DFT results

reaction of OH⁻ with the SiGe oxide model cluster Ge(OH)₃-OSiH₃ in water that breaks the Ge–O bond, 1 additional explicit water molecule(s), etchant 1 mol/L, associative pathway / r2SCAN-D4/SMD//B3LYP-D4 (remark: this method missed its lab check; with so few waters the barrier may be far off) / maximum Gibbs energy rise from the reactants or any minimum to a later transition state at 25 °C: 27.7 kJ/mol / log10 of the reaction rate per bond in 1/s from the Eyring equation at 25 °C with 1 M etchant: 7.9
water-induced Si-O bond cleavage of the Si(CH₂CH₂CF₃)(OH)₂-OSiH₃ cluster (low-k film or silane monolayer model) in aqueous solution, neat H₂O, associative path, 3 added explicit H₂O / PBE0-D3(BJ)/SMD//B3LYP-D4 (remark: this method missed its lab check) / maximum Gibbs energy rise from the reactants or any minimum to a later transition state at 25 °C: 99.4 kJ/mol / log10 of the Eyring rate constant per bond (s⁻¹) in pure water at 25 °C: -4.6
the aqueous oxidation of the Si-H bond of SiH(SiH3)2-H (a cluster model of silicon) by H2O2, 6 further explicit waters, etchant at 1 mol/L, an alternative to the lowest path found, one-step oxidation / LC-ωPBE-D3(BJ)/SMD//B3LYP-D4 (remark: this method missed its lab check) / maximum Gibbs energy rise from the reactants or any minimum to a later transition state at 25 °C: 167.4 kJ/mol
H₂PO₄⁻ attack in water that opens the Si(OH)₂O(SiH₂O) ring (a cluster mimicking strained SiO₂) at the Si–O bond of Si(OH)₂-O, associative attack at 1 molar etchant, with 3 more water molecules included explicitly / ωB97M-V/C-PCM//B3LYP-D4 (remark: this method missed its lab check) / maximum Gibbs energy rise from the reactants or any minimum to a later transition state at 25 °C: 5.5 kJ/mol / log10 of the reaction rate per bond in 1/s from the Eyring equation at 25 °C with 1 M etchant: 11.8
aqueous Ge-O scission with HCl as the etching species (Ge(OGeH₃)₂(OH)-OGeH₃ cluster for GeO₂), 3 more waters included explicitly, 1 mol dm⁻³ etchant with its components already associated, proceeds associatively / LC-ωPBE-D3(BJ)/SMD//B3LYP-D4 (remark: this method missed its lab check) / maximum Gibbs energy rise from the reactants or any minimum to a later transition state at 25 °C: 28.7 kJ/mol / log10 k (Eyring, per bond, k in s⁻¹, 25 °C, 1 M preassociated etchant): 7.8
aqueous Si-Ge scission with HF as the etching species (SiH₂(GeH₃)-GeH₃ cluster for SiGe), associative attack at 1 molar etchant, with 2 more water molecules included explicitly / r2SCAN-D4/SMD//B3LYP-D4 (remark: this method missed its lab check; ωB97M-V's barriers for Ge and SiGe are far above those from measured etch rates) / maximum Gibbs energy rise from the reactants or any minimum to a later transition state at 25 °C: 100.3 kJ/mol / log10 of the reaction rate per bond in 1/s from the Eyring equation at 25 °C with 1 M etchant: -4.8
aqueous oxidation of the Si-Si bond of SiF3-SiH2CH3 (a cluster model of carbon-doped silicon) by H2O2, stepwise oxidation mechanism, 3 additional explicit waters, etchant concentration 1 mol/L / ωB97M-V/SMD//B3LYP-D4 (remark: this method missed its lab check) / maximum Gibbs energy rise from the reactants or any minimum to a later transition state at 25 °C: 71.1 kJ/mol / log10 of the reaction rate per bond in 1/s from the Eyring equation at 25 °C with 1 M etchant: 0.3 / log10 of the dilute-limit bimolecular TST rate constant per bond in M⁻¹ s⁻¹ at 25 °C: 0.3
Sc–O scission reaction between HCl and a water-solvated scandium silicate cluster (Sc(OH)₂(H₂O)-OSi(OH)₃), 1 M preassembled etchant plus 3 more explicit water molecules, initial binding of the incoming ligand at the metal, not the lowest channel identified / PBE0-D3(BJ)/SMD//B3LYP-D4 (remark: this method missed its lab check; the metal has fewer neighbors than in many solids, so may react far more easily than its film; the metal may hold too few waters; ωB97M-V's barriers on metals are below measured ones; forms with a further bridge, which can be much lower, were left out) / maximum Gibbs energy rise from the reactants or any minimum to a later transition state at 25 °C: 62.5 kJ/mol
the aqueous oxidation of the Si-Si bond of SiF2-Si on an edge of a ten-atom cage cut from silicon and capped with H, as on a (100) face (a cluster model of silicon) by ClO⁻, 3 further explicit waters, etchant at 1 mol/L, one-step oxidation / r2SCAN-D4/SMD//B3LYP-D4 (remark: this method missed its lab check; rough, as its top isn't a saddle; only the oxidant's O transfer was searched, and its Cl transfer may be much faster) / maximum Gibbs energy rise from the reactants or any minimum to a later transition state at 25 °C: 34.8 kJ/mol / log10 of the reaction rate per bond in 1/s from the Eyring equation at 25 °C with 1 M etchant: 6.7
the aqueous oxidation of the Si-Si bond of Si(SiH3)(SnH3)(OH)-SiH3 (a cluster model of SiGeSn) by H2O2, 3 further explicit waters, etchant at 1 mol/L, multistep oxidation / ωB97M-V/SMD//B3LYP-D4 (remark: this method missed its lab check) / maximum Gibbs energy rise from the reactants or any minimum to a later transition state at 25 °C: 112.9 kJ/mol / log10 of the reaction rate per bond in 1/s from the Eyring equation at 25 °C with 1 M etchant: -7.0 / log10 of the dilute-limit bimolecular TST rate constant per bond in M⁻¹ s⁻¹ at 25 °C: -7.0
aqueous-phase attack of the H₂F₃⁻ ion that cleaves the Si–N bond of Si(OH)₂F-NHSiH₃ (a cluster representing silicon nitride), 3 additional explicit waters, etchant concentration 1 mol/L, associative mechanism, alternative to the lowest-energy path located / r2SCAN-D4/SMD//B3LYP-D4 (remark: this method missed its lab check; ωB97M-V's Si-N barriers are far below those from measured etch rates) / maximum Gibbs energy rise from the reactants or any minimum to a later transition state at 25 °C: 35.2 kJ/mol
reaction of the silicon oxynitride model cluster Si(NH₂)₂(OH)-OSiH₃ with H₃PO₄ and H₃O⁺ in water to break the Si–O bond, 3 extra explicit H2O, [preassociated etchant] = 1 M, associative alternative to the lowest-energy path found / ωB97M-V/SMD//B3LYP-D4 (remark: this method missed its lab check; rough, as a constrained structure stands in for a saddle) / maximum Gibbs energy rise from the reactants or any minimum to a later transition state at 25 °C: 45.6 kJ/mol
aq. HO₂⁻ oxidation of SiF₃-GeH₃ (Si-Ge bond, cluster model for SiGe), 3 additional explicit waters, etchant concentration 1 mol L⁻¹, via a stepwise oxidation mechanism, not the lowest route located / LC-ωPBE-D3(BJ)/SMD//B3LYP-D4 (remark: this method missed its lab check; rough, as a constrained structure stands in for a saddle; ωB97M-V's barriers for Ge and SiGe are far above those from measured etch rates) / maximum Gibbs energy rise from the reactants or any minimum to a later transition state at 25 °C: 84.8 kJ/mol
aq. HO₂⁻ oxidation of Ge(SiH₃)F₂-SiH₃ (Ge-Si bond, cluster model for SiGe), 3 further explicit waters, etchant at 1 mol/L, a third alternative to the lowest path found, multistep oxidation / r2SCAN-D4/SMD//B3LYP-D4 (remark: this method missed its lab check; rough, as a constrained structure stands in for a saddle; ωB97M-V's barriers for Ge and SiGe are far above those from measured etch rates) / maximum Gibbs energy rise from the reactants or any minimum to a later transition state at 25 °C: 62.1 kJ/mol
Si–Si bond rupture on H₂O attack in aqueous medium (silicon represented by the cluster Si(SiH₃)F₂–SiH₃), no extra explicit waters, [etchant] = 1 mol/L, direct path with no adduct formed / PBE0-D3(BJ)/SMD//B3LYP-D4 (remark: this method missed its lab check) / maximum Gibbs energy rise from the reactants or any minimum to a later transition state at 25 °C: 137.9 kJ/mol / log10 of the Eyring rate constant per bond (s⁻¹) in pure water at 25 °C: -11.4
the aqueous cleavage of the Ga-N bond of GaCl2(H2O)-NH2 (a cluster model of GaN) by HCl, 3 further explicit waters, etchant at 1 mol/L, its parts already together, a path on which the metal first binds the new group / PBE0-D3(BJ)/SMD//B3LYP-D4 (remark: this method missed its lab check; the metal has fewer neighbors than in many solids, so may react far more easily than its film; the metal may hold too few waters; ωB97M-V's barriers on metals are below measured ones) / maximum Gibbs energy rise from the reactants or any minimum to a later transition state at 25 °C: 45.2 kJ/mol / log10 k (Eyring, per bond, k in s⁻¹, 25 °C, 1 M preassociated etchant): 4.9
Si(OSiH₃)₃-OSiH₃ + OH⁻ + N(CH₃)₄⁺ reaction (aqueous, Si-O cleavage, SiO₂ cluster model), 3 more waters included explicitly, 1 mol dm⁻³ etchant with its components already associated, proceeds associatively / ωB97M-V/SMD//B3LYP-D4 (remark: this method missed its lab check) / maximum Gibbs energy rise from the reactants or any minimum to a later transition state at 25 °C: 49.3 kJ/mol / log10 k (Eyring, per bond, k in s⁻¹, 25 °C, 1 M preassociated etchant): 4.2
the aqueous cleavage of the Ti-O bond of Ti(OH)3-OTi(OH)3 (a cluster model of TiO2) by acid hydrolysis with H3O⁺, 2 further explicit waters, etchant at 1 mol/L, hydrolysis / r2SCAN-D4/SMD//B3LYP-D4 (remark: this method missed its lab check; the metal has fewer neighbors than in many solids, so may react far more easily than its film; the metal may hold too few waters; ωB97M-V's barriers on metals are below measured ones; forms with a further bridge, which can be much lower, were left out) / maximum Gibbs energy rise from the reactants or any minimum to a later transition state at 25 °C: 35.4 kJ/mol / log10 of the reaction rate per bond in 1/s from the Eyring equation at 25 °C with 1 M etchant: 6.6
the aqueous oxidation of the Al-P bond of Al(OH)2(H2O)-PH2 (a cluster model of AlP) by H2O2, 3 further explicit waters, etchant at 1 mol/L, multistep oxidation / ωB97M-V/SMD//B3LYP-D4 (remark: this method missed its lab check; B3LYP-D4 and ωB97M-V disagree, so the saddle may be misplaced; probably too high, as this functional overestimates saddles with a long O-O bond; the metal has fewer neighbors than in many solids, so may react far more easily than its film; the metal may hold too few waters; ωB97M-V's barriers on metals are below measured ones) / maximum Gibbs energy rise from the reactants or any minimum to a later transition state at 25 °C: 77.5 kJ/mol / log10 of the reaction rate per bond in 1/s from the Eyring equation at 25 °C with 1 M etchant: -0.8
OH⁻-induced Ge-H bond rupture in the Ge(SiH₃)₃-H cluster of SiGe, with N(CH₃)₄⁺, in water, 1 M pre-complexed etchant, +3 explicit H2O, direct reaction, no adduct formed / ωB97M-V/C-PCM//B3LYP-D4 (remark: this method missed its lab check; rough, as its top isn't a saddle; ωB97M-V's barriers for Ge and SiGe are far above those from measured etch rates) / maximum Gibbs energy rise from the reactants or any minimum to a later transition state at 25 °C: 120.3 kJ/mol / log10 k (Eyring, per bond, k in s⁻¹, 25 °C, 1 M preassociated etchant): -8.3
aqueous H₂O₂ oxidation, with HCl participating, of the Si–Ge bond in a cluster mimicking SiGe (Si(OH)₃-GeH₃), 1 mol dm⁻³ preassociated etchant, 3 further water molecules treated explicitly, oxidation in more than one elementary step / ωB97M-V/SMD//B3LYP-D4 (remark: this method missed its lab check; ωB97M-V's barriers for Ge and SiGe are far above those from measured etch rates) / maximum Gibbs energy rise from the reactants or any minimum to a later transition state at 25 °C: 94.3 kJ/mol / log10 k (Eyring, per bond, k in s⁻¹, 25 °C, 1 M preassociated etchant): -3.7
H₃PO₄-induced cleavage of the In-O bond in the In(OH)₂(H₂O)-OZn(OH)(H₂O)₂ cluster model of an In, Ga, Zn or Sn oxide (e.g. IGZO or ITO), in aqueous solution, 3 additional explicit water molecules, 1 M etchant, pathway in which the metal first binds the incoming group / ωB97M-V/C-PCM//B3LYP-D4 (remark: this method missed its lab check; the metal has fewer neighbors than in many solids, so may react far more easily than its film; the metal may hold too few waters; ωB97M-V's barriers on metals are below measured ones; forms with a further bridge, which can be much lower, were left out) / ΔG‡ at 25 °C (maximum rise in G from the reactants or any prior on- or off-path minimum): 44.5 kJ/mol / log10 of the reaction rate per bond in 1/s from the Eyring equation at 25 °C with 1 M etchant: 5.0
aqueous Ga-P scission with H₃PO₄ as the etching species (Ga(OH)₂(H₂O)-PH₂ cluster for GaP), 4 additional explicit water molecules, 1 M etchant, pathway in which the metal first binds the incoming group / ωB97M-V/C-PCM//B3LYP-D4 (remark: this method missed its lab check; the metal has fewer neighbors than in many solids, so may react far more easily than its film; the metal may hold too few waters; ωB97M-V's barriers on metals are below measured ones) / maximum Gibbs energy rise from the reactants or any minimum to a later transition state at 25 °C: 69.8 kJ/mol / log10 of the reaction rate per bond in 1/s from the Eyring equation at 25 °C with 1 M etchant: 0.6
aqueous cleavage of the Si-Ge bond of SiH-Ge at a corner of a ten-atom cage cut from silicon and capped with H, as on a (111) face, with Si elsewhere (a cluster model of SiGe) by F⁻, 3 additional explicit waters, etchant concentration 1 mol/L, associative mechanism, alternative to the lowest-energy path located / r2SCAN-D4/SMD//B3LYP-D4 (remark: this method missed its lab check; rough, as a constrained structure stands in for a saddle; ωB97M-V's barriers for Ge and SiGe are far above those from measured etch rates) / maximum Gibbs energy rise from the reactants or any minimum to a later transition state at 25 °C: 88.6 kJ/mol